First-principles data

formula  space group  functional  remark  result
WMo₂S₃Se₃  No. 8  rev-vdW-DF2  -  hole mass (harmonic mean over directions) 0.763 m_e
MoSeTe  No. 160  PBE+D3(BJ)  -  hole mass (harmonic mean over directions) 1.054 m_e
Ca₄Zr₄S₁₁O  No. 1  PBE  -  hole mass (harmonic mean over directions) 0.682 m_e; energy of mixing from CaZrO3 and CaZrS3 in the Pnma structure 34.03 meV/atom
Ti₂SnGeO₈  No. 2  PBEsol  -  hole mass (harmonic mean over directions) 1.865 m_e; shear modulus (Hill average) 107.5 GPa; Young's modulus (Hill average) 277.1 GPa; highest zone-centre vibration of the computed cell 776.9 cm⁻¹; Poisson's ratio (Hill average) 0.288; longitudinal speed of sound in a polycrystal 8.162 km/s
Mo2SeTe3  Pmm2  GLLB-SC  doubtful  hole mass (harmonic mean over directions) 0.832 m_e
WMoS₂Se₂  No. 6  PBE+D3(BJ)  -  hole mass (harmonic mean over directions) 0.810 m_e
In4Se3S  Pmn21  r²SCAN+D4  -  hole mass (harmonic mean over directions) 0.238 m_e
CsKAg₂TiTe₄  No. 28  r2SCAN  -  hole mass (harmonic mean over directions) 0.440 m_e; energy of mixing from Cs2Ag2TiTe4 and K2Ag2TiTe4 in the P42/mcm structure 4.722 meV/atom
yttrium gallium aluminum oxide YGaAl₂O₆  No. 146  r2SCAN  -  hole mass (harmonic mean over directions) 2.286 m_e
In5GaAl4As2Sb8  C2  r2SCAN  -  hole mass (harmonic mean over directions) 0.108 m_e; energy of mixing from Ga3Al2AsSb4 and In3Al2AsSb4 in the Imm2 structure 4.784 meV/atom
KLaTi2O6  Fm-3m  PBE+U  doubtful  hole mass (harmonic mean over directions) 1.269 m_e
MoSSe  No. 8  rev-vdW-DF2  -  hole mass (harmonic mean over directions) 0.884 m_e
HfZrTiGeO₈  No. 3  PBEsol  doubtful  hole mass (harmonic mean over directions) 2.158 m_e
α-ThSiO₄  -  LDA  -  hole mass (harmonic mean over directions) 1.217 m_e
InGa3N4  Cm  PBEsol  -  hole mass (harmonic mean over directions) 0.339 m_e
NaLiTaNbO₆  No. 146  vdW-DF-cx  -  hole mass (harmonic mean over directions) 2.496 m_e
W₂SeTe₃  No. 25  GLLB-SC  -  hole mass (harmonic mean over directions) 0.525 m_e
magnesium zinc cadmium telluride Mg₃Zn₂CdTe₆  No. 157  TPSS  -  hole mass (harmonic mean over directions) 0.306 m_e
GdGaO3  C2/m  PBEsol  doubtful  hole mass (harmonic mean over directions) 2.155 m_e
BaSnO2  P21/c  PBE  -  hole mass (harmonic mean over directions) 0.817 m_e
Al2Ga4Se3S3  Cm  PBEsol+D3(BJ)  -  hole mass (harmonic mean over directions) 0.427 m_e
gallium aluminum phosphide GaAl₄P₅  No. 82  PBEsol  -  hole mass (harmonic mean over directions) 0.319 m_e; shear modulus (Hill average) 47.04 GPa; Young's modulus (Hill average) 119.5 GPa; elastic constant C11 139.6 GPa; elastic constant C12 54.86 GPa
scandium indium nitride ScInN₂  No. 59  LAK  -  hole mass (harmonic mean over directions) 0.595 m_e
Mo2WSe3Te3  Cm  r²SCAN+D3(BJ)  -  hole mass (harmonic mean over directions) 1.219 m_e; energy of mixing from MoSeTe and WSeTe in the R3m structure -2.091 meV/atom